Computed values

We ran DD-PBE0 on HSE06 geometries on the Au–Sb complex (Au_Si–Sb_Si) in diamond cubic Si (#227) (charge +1, spin 1/2, about Cs symmetry, nucleus: Si with 3 Si at 2.31 to 2.40 Å and 1 Au at 2.41 Å, 4.02 Å from the atom with the most spin, mean of 2 alike) (remark: the ground state is unsure; the isotropic part lacks core polarization) and found that its A_iso(²⁹Si) is -9.35 MHz and its ²⁹Si dipolar hyperfine coupling T (A∥ = a_iso + 2T) is -6.00 MHz. When a substitutional Cr impurity at the Si site (Cr_Si) in beta-SiC (3C polytype, charge 0, spin 1, about Td symmetry, nucleus: Si with 4 C at 1.88 to 1.89 Å, 3.09 Å from the atom with the most spin, mean of 12 alike) is calculated with HSE06 (remark: the isotropic part lacks core polarization), the A_iso(²⁹Si) is -14.3 MHz and the ²⁹Si dipolar hyperfine coupling T (A∥ = a_iso + 2T) is -1.07 MHz.